Calculated properties

* the reactant complex of the gas-phase ligand exchange HfCl4 + In(CH3)3 → Hf(CH3)Cl3 + In(CH3)2Cl, singlet: r2SCAN-D4//ωB97X-D3(BJ) (remark: not checked against measurements) H − H(separated reactants) at 298 K -29.6 kJ mol⁻¹